- In-doped Si (10^18 cm⁻³) grown at 1050 °C: r2SCAN (remark: an upper limit) common logarithm of the compensating charge per cubic centimetre 12
- Ni3Be (Pm-3m), (111)-oriented surface, no spin: DFT-PBE surface formation energy 1.90 J m-2
- BaCdZnO3 (C2/m): DFT-r2SCAN formation energy -1.88 eV per atom
- diamond (C), doped with 10^20.1 cm⁻³ B, grown at 1700 °C: r2SCAN (remark: an upper limit) common logarithm of the compensating charge per cubic centimetre 12